- hydroxylated wurtzite ZnO(0001), with 5.6 bridging OH per nm², surface Zn atom (bonded to 4 O; 1.3 Å below the adsorbate-free surface's top heavy atom; one of 2 alike) beside intact adsorbed CO2, coverage 0.92 per nm²: r2SCAN ΔSCF on r2SCAN+rVV10 geometries (remark: the slab has an unscreened polarization field; a bond of the surface opens) final-state term of ΔEB(Zn 2p3/2) relative to the substrate peak 0.20 eV